First-principles data

| Crystal | Space group | Theory | Result |
|---|---|---|---|
| TlPm2I2 | R-3m | r2SCAN, for the best-conducting or the mean polarisation | interband onset energy (interband ε₂ = 1, best-conducting or average polarisation) 0.51 eV |
| ClSSe₄Th₂ | Pmm2, orthorhombic | r2SCAN+rVV10, for the best-conducting or the mean polarisation | interband onset energy (interband ε₂ = 1, best-conducting or average polarisation) 1.50 eV; lowest plasmon resonance energy (max-conductivity or avg. polarization) 15.30 eV |
| Ba₂PbSb₂ | Immm, orthorhombic | r2SCAN+rVV10, for the best-conducting or the mean polarisation | interband onset energy (interband ε₂ = 1, best-conducting or average polarisation) 0.41 eV |